Computed values

Fe₂Ni₉Pb (P4/mmm, no. 123), on the lattice of Fe2Ni9Ge by DFT (r2SCAN) -> single-crystal elastic constant C13 211.2 GPa, single-crystal elastic constant C33 343.1 GPa, single-crystal elastic constant C44 138.0 GPa, maximum site-projected spin moment 3.170 Bohr magnetons, ν_VRH 0.315, isotropic aggregate VP 6.177 km/s
Cd₂FePt₃ (P4/mmm, no. 123) by hybrid DFT (HSE06) -> single-crystal elastic constant C13 137.9 GPa, single-crystal elastic constant C33 228.9 GPa, single-crystal elastic constant C44 65.20 GPa, maximum site-projected spin moment 3.687 Bohr magnetons, ν_VRH 0.346, isotropic aggregate VP 4.006 km/s